When Sr<sub>2</sub>PbGe<sub>2</sub> [Cmmm] is calculated with rev-vdW-DF2 (remark: doubtful: it includes the strain energy of another functional's geometry), the ΔH<sub>f</sub> is -0.55 eV/atom.
When O<sub>i</sub><sup>0</sup> in Ta<sub>2</sub>VW<sub>3</sub> [P4/mmm] (24-atom supercell) is calculated with DFT-PBEsol, the density of states within about 0.4 eV of the Fermi energy is 0.602 states/eV per atom.
We ran DFT-r2SCAN on SnS<sub>2</sub> [Fm-3m] and found that its density of states within about 0.4 eV of the Fermi energy is 0.793 states/eV per atom.
We ran r²SCAN+D3(BJ) on In2CAt2 [P-3m1] and found that its a-axis lattice constant is 3.799 angstrom, its lattice parameter c is 10.49 angstrom, its theoretical density is 8.381 g/cm³, its avg. NN distance r<sub>NN</sub> is 2.755 angstrom and its mean interatomic distance between indium and its 3 nearest neighbouring atoms is 2.484 angstrom.
When V<sub>N</sub><sup>0</sup> (next to 1 B) in AlBN<sub>2</sub> [P3m1] (36-atom supercell, elemental reference states) is calculated with LAK (remark: doubtful: it includes the strain energy of another functional's geometry), the formation enthalpy is 5.06 eV.
We ran BEEF-vdW on a neutral Ni vacancy (site 3 of 3) in CoPt3Ni2 [C2/m] (36-atom cell) and found that its density of states within about 0.4 eV of the Fermi energy is 1.286 states/eV per atom, its spin polarization around the Fermi energy is -45.33 % and its highest spin moment of any atom is 1.996 μ_B.
We ran DFT (LDA) on Pd<sub>Mo</sub> (site 1 of 2) in delta-MoN [P6<sub>3</sub>mc] (1-in-16 replacement) (remark: doubtful: it includes the strain energy of another functional's geometry) and found that its energy of substitution is 3.42 eV.
We ran r²SCAN+D4 on V<sub>Cu</sub><sup>0</sup> (next to 6 Cu and 6 Si) in Cu<sub>3</sub>Si<sub>2</sub> [R-3m] (35-atom host supercell, Si-rich regime) and found that its formation enthalpy is 0.68 eV.
When Mg<sub>Ni</sub><sup>0</sup> in MgCu4Sn-type MgLaNi<sub>4</sub> (24-atom supercell, elemental reference states) is calculated with DFT-PBEsol, the formation enthalpy is 0.64 eV.
We ran vdW-DF3-opt1 on Ge<sub>P</sub> (site 1 of 5) in Ta<sub>3</sub>Nb<sub>5</sub>P<sub>8</sub> [P1] (1-in-16 replacement) (remark: doubtful: it includes the strain energy of another functional's geometry) and found that its energy of substitution is 1.79 eV.
We ran MACE-MPA-0 (machine-learned potential) on V<sub>K</sub><sup>0</sup> in K<sub>4</sub>Ta<sub>3</sub>NbO<sub>12</sub> [Im-3m] (40-atom supercell, elemental reference states) and found that its formation enthalpy is 3.32 eV.
We ran DFT-HSE06 on InGeGaTe<sub>3</sub> [Fmm2] and found that its density of states within about 0.4 eV of the Fermi energy is 0.288 states/eV per atom.
When Ba<sub>2</sub>Al [I4/mmm] is calculated with r²SCAN+SOC, the density of states within about 0.4 eV of the Fermi energy is 0.840 states/eV per atom.
We ran DFT-r2SCAN on Na<sub>Mg</sub> in MgAuBiTe<sub>3</sub> [P2<sub>1</sub>/m] (1-in-4 replacement) and found that its energy of substitution is -0.53 eV.
When TiAl<sub>3</sub>Ir<sub>4</sub>Co<sub>16</sub> [P-43m] is calculated with DFT-r2SCAN (remark: doubtful), the net magnetization is 1.25 μB per atom.
When Ta<sub>12</sub>VMo<sub>11</sub>C<sub>4</sub>N<sub>12</sub> [I4mm] is calculated with HISS, the density of states within about 0.4 eV of the Fermi energy is 0.311 states/eV per atom.